bare bixbyite Y2O3(111), recoil ejection of O from the surface, O sitting 1.36 Å below the top atom, 4-fold coordinated to substrate Y, one run after a 11.09 eV kick straight out along the normal, lateral cell area 1.94 nm², 0 K by r2SCAN molecular dynamics -> outward normal displacement of O at t = 42.55 fs 3.55 Å, outward normal displacement of O at t = 52.71 fs 4.07 Å, outward normal displacement of O at t = 63.98 fs 4.59 Å, outward normal displacement of O at t = 74.17 fs 5.02 Å
clean W(110) surface after addition of 10.6 O/nm², recoil ejection of O from the surface, outward normal impulse on an outermost oxygen atom bound to the surface via 3 tungsten neighbors, recoil energy 7.486 eV, one trajectory in a 0.85 nm² simulation cell at 0 K by r2SCAN molecular dynamics -> outward normal displacement of O at t = 5.9 fs 0.53 Å, outward normal displacement of O at t = 13.4 fs 1.06 Å, outward normal displacement of O at t = 24.58 fs 1.58 Å, outward normal displacement of O at t = 37.37 fs 2.01 Å, outward normal displacement of O at t = 58.37 fs 2.56 Å